## Nb4 Re1 in R-3m, #166
r²SCAN results
L*: 81
a* value: 2
CIE b*: -1
CIE 1976 a,b chroma: 2

## Al1 Gd2 Ge2 in C2/c, #15
r²SCAN results
L*: 75
a* value: 0.00
CIE b*: -2
CIE 1976 a,b chroma: 2

## Ba2 Ge3 Si4 Sr3 in P-62m, #189
r²SCAN results
L*: 69
a* value: -2
CIE b*: -8
CIE 1976 a,b chroma: 9

## Ag1 Cu2 Sn1 Te4 in I-42m, #121
r2SCAN+rVV10 results
L*: 56
a* value: 2
CIE b*: -8
CIE 1976 a,b chroma: 8

## Al2 Ca1 in Imma, #74
r²SCAN results
L*: 82
a* value: -2
CIE b*: -1
CIE 1976 a,b chroma: 3

## As2 Pt1 Sr2 in C2/m, #12
r2SCAN+rVV10 results
L*: 66
a* value: 2
CIE b*: -3
CIE 1976 a,b chroma: 4

## Pt1 Sc4 Zn3 in Pmmm, #47
r²SCAN results
L*: 75
a* value: 0.00
CIE b*: 7
CIE 1976 a,b chroma: 7

## ordered YGa0.5Al0.5 in Fm-3m, #225
r²SCAN results
L*: 83
a* value: 1
CIE b*: -2
CIE 1976 a,b chroma: 2

## In1 Ir4 Y1 in F-43m, #216
r²SCAN results
L*: 87
a* value: -2
CIE b*: 10
CIE 1976 a,b chroma: 11

## Hf3Pt4 in R-3
r²SCAN results
L*: 76
a* value: -2
CIE b*: 8
CIE 1976 a,b chroma: 8

## Mg2In3Ga4 in P-1
r²SCAN results
L*: 92
a* value: 0.00
CIE b*: 0.00
CIE 1976 a,b chroma: 1

## Er3 P4 Pd7 in C2/m, #12
r²SCAN results
L*: 71
a* value: 1
CIE b*: -1
CIE 1976 a,b chroma: 2

## Ni6BAs2 in P-62m
r²SCAN results
L*: 80
a* value: 2
CIE b*: 3
CIE 1976 a,b chroma: 4

## Ga16 Ir7 Zr6 in Fm-3m, #225
r²SCAN results
L*: 78
a* value: -3
CIE b*: -1
CIE 1976 a,b chroma: 3

## Cu1 Ni1 in I4_1/amd, #141
r²SCAN results
L*: 84
a* value: 2
CIE b*: 3
CIE 1976 a,b chroma: 4

## Ag5 Ba4 Rh2 in P2/m, #10
r²SCAN results
L*: 75
a* value: -1
CIE b*: 3
CIE 1976 a,b chroma: 3